HfSiO4 [I41/amd], B on Si's site next to Y on Hf's site, in its lowest form at each charge
functional: DD-r2SCAN
remark: not checked against measurements
relaxation volume (charge -1, Fermi level at the valence band top): 2.7 Å³
relaxation volume (charge -1, Fermi level at the conduction band bottom): -1.2 Å³

amorphous Ga-Zn oxide (Ga:Zn = 1:1), O atom (of a hydroxyl; neighbours Zn at 1.94 Å (which has 4 O), Zn at 2.08 Å (4 O), Zn at 2.20 Å (4 O); H at 0.968 Å; 0.97 Å from the defect) at interstitial H (charge +1; as a hydroxyl; nearest metals Zn at 2.3 Å, Zn at 2.4 Å, Zn at 2.4 Å, Zn at 2.6 Å and Ga at 3.6 Å)
functional: r2SCAN with half a core hole
remark: such values missed their lab check; a learned potential made the glass
shift of the onset of the O K-edge absorption (relative to the same atom without the defect): 2.31 eV
shift of the centroid of the O K-edge absorption (relative to the same atom without the defect): 1.37 eV

orthorhombic (Pca2_1) HfO2(001) ferroelectric capacitor with Au(111) electrodes at zero bias, 8 cation monolayers, single-domain state, abrupt contacts to face-centred cubic Au strained onto the film, P defined relative to centrosymmetric cubic fluorite
functional: r2SCAN+rVV10
remark: this method missed its lab check; an electrode reconstructed; includes any change in the interface's bonding
change in the electron barrier on polarization switching (pointing away from the electrode minus toward it): -0.16 eV
effective screening length: -0.012 Å

amorphous InGaZnO4 with 6.9 OH per nm², surface Zn atom (bonded to 4 O; 2.6 Å below the adsorbate-free surface's top heavy atom) beside the adsorbed product of the step O-BCl2* + H2O → O-BCl(OH)* + HCl (earlier: BCl3 binds at O-H and loses Cl as HCl), coverage 0.86 per nm²
functional: r2SCAN ΔSCF on r2SCAN+rVV10 geometries
remark: its lab check passed, but had no case like this; one small patch, and a learned potential made the glass; the surface is metastable, as it has a lower form; its calibration, in a metal, may not carry over; the product may have lower forms
core-level Zn 2p3/2 binding energy (from the vacuum level of the adsorbate-free surface, calibrated to one measured line): 1026.06 eV

the reaction Ti(N(CH3)2)2Cl2* → Ti(CH3NCH2)(N(CH3)2)Cl2* + H* on Si-terminated C54-TiSi2(111) precovered with 7.3 CH3 per nm², 1.36 nm² cell
functional: r2SCAN+rVV10//rev-vdW-DF2
remark: the same calculation in rev-vdW-DF2 missed its lab check on clean surfaces' barriers; the layer has a lower arrangement that the search missed; the surface itself rearranges; counts from the reactant's rearranged layer; may include a further rebuilding of the surface; it binds differently on the clean surface
energy of the transition state less that on the clean surface, both relative to the gas: 1.72 eV

wurtzite GaN [P63mc], B on Ga's site next to interstitial Be, charge +2, Cs symmetry, local vibrational mode: the 11th highest of 13, in a phonon gap
functional: r²SCAN
remark: its lab check passed, but had no case like this
isotope shift of the harmonic wavenumber (¹⁰B in place of ¹¹B at the defect's B): 5.6 cm-1

sapphire (Al2O3), yttrium–carbon defect pair (Y_Al–C_O), lowest-energy configuration for each charge state
functional: HSE06
remark: the supercell may bias an open shell's anisotropy; not checked against measurements
change in formation energy at a hydrostatic volume change of -1.5% (charge 0): 441 meV
change in formation energy at a hydrostatic volume change of +1.5% (charge 0): -432 meV
change in formation energy at -2% biaxial strain in the (001) plane (charge 0): 1063 meV
change in formation energy at +2% biaxial strain in the (001) plane (charge 0): -1030 meV
change in formation energy at -1% strain under uniaxial stress along [100] in the most favourable orientation (charge 0): 151 meV
change in formation energy at +1% strain under uniaxial stress along [100] in the most favourable orientation (charge 0): -220 meV

SiHCH2CHCH2(ads) → CH2CHCH2(ads) + SiH(ads) on NiSi(010) (Ni–Si termination, axis order b < a < c)
functional: optB88-vdW//rev-vdW-DF2
remark: the same calculation in rev-vdW-DF2 missed its lab check
activation barrier from the adsorbed reactant: 1.01 eV

amorphous-phase In2O3, In atom (bonded to 5 O; 3.53 Å from the defect) at an O vacancy holding two H (charge 0; as two H on metals; the missing O was bonded to 4 In; nearest metals In at 2.0 Å, In at 2.2 Å, In at 2.3 Å, In at 2.4 Å and In at 3.3 Å)
functional: HSE06 on r2SCAN geometries
remark: such values missed their lab check, which had only other elements; a learned potential made the glass
quadrupole coupling C_Q of ¹¹⁵In: 252 MHz

w-AlN, silver atom occupying an aluminum lattice site (Ag_Al), charge -1, spin 1/2, about C3v symmetry, nucleus: N with 3 Al at 1.86 to 1.87 Å and 1 Ag at 2.14 Å, with the most spin
functional: HSE06
principal ¹⁴N hyperfine value (smallest in size): 2.73 MHz
principal ¹⁴N hyperfine value (middle in size): 2.73 MHz
principal ¹⁴N hyperfine value (largest in size): 59.0 MHz
core-polarization part of the isotropic ¹⁴N hyperfine coupling: -18.7 MHz

TiI4/monoclinic ZrO2(-111) adsorption system, bare surface, molecularly adsorbed at 0.75 per nm²
functional: RPBE-D3//r2SCAN+rVV10
remark: not checked against measurements; at best metastable, as a reacted form is lower in r2SCAN+rVV10
adsorption energy (negative if bound): -2.57 eV

A-type La2O3, germanium atom occupying a lanthanum lattice site (Ge_La), M_tot = 0 μ_B at q = -1, M_tot = 1 μ_B at q = -2
functional: r²SCAN
remark: one charge is never the lowest (negative U); this method missed its lab check
transition level above valence band (-1/-2): 4.08 eV
transition level below conduction band (-1/-2): 0.15 eV

amorphous Ga-Zn-O with Ga:Zn = 1:2, Zn atom (bonded to 4 O; 3.37 Å from the defect) at an O vacancy (charge 0; the missing O was bonded to 1 Ga and 3 Zn; nearest metals Zn at 1.4 Å, Ga at 1.7 Å, Zn at 1.9 Å, Zn at 2.4 Å and Zn at 3.4 Å)
functional: LAK on r2SCAN geometries
remark: such values missed their lab check; a learned potential made the glass
quadrupole coupling C_Q of ⁶⁷Zn: -13.6 MHz

isolated Hf(ads) at step B (triangular microfacet) of Ir(111)
functional: transition-state theory on r2SCAN+rVV10
remark: this method missed its lab check on barriers; the program warned about an electronic state
rate per path of hopping along the step's foot (25 °C): 4.5 s⁻¹
rate per path of hopping along the step's foot (100 °C): 930 s⁻¹
rate per path of hopping along the step's foot (250 °C): 400000 s⁻¹
rate per path of hopping along the step's foot (400 °C): 1.2e+07 s⁻¹

aqueous peracetic acid–HF oxidation of the Si–Si bond of Si(SiH3)2F–SiH3 as a molecular model of silicon, extra explicit H2O: 3, etchant: 1 M and preassociated, oxidation: multistep
functional: ωB97M-V/SMD//B3LYP-D4
remark: this method missed its lab check
Gibbs energy of the reactant complex relative to the separated reactants (25 °C): 19.6 kJ/mol
Gibbs energy of the intermediate relative to the separated reactants (adduct, 25 °C): 42.7 kJ/mol
Gibbs energy of the second transition state relative to the separated reactants (Si-O forms, Si-Si breaks, O-O breaks and 3 H transfers, 25 °C): 83.7 kJ/mol
Gibbs energy of the product complex relative to the separated reactants (25 °C): -503.6 kJ/mol

Mg3CdTe4 [P-43m], As on Mg's site, an ordered alloy
functional: DD-RSH-CAM
zero phonon line (hole capture at charge 0): 1.92 eV
relaxation energy (hole capture at charge 0): 0.91 eV
mean phonon energy (hole capture at charge 0): 16 meV
lower bound on the Huang Rhys factor (hole capture at charge 0): 55.4
classical barrier to nonradiative capture (hole capture at charge 0): 0.28 eV
emission peak if radiative (hole capture at charge 0): 1.01 eV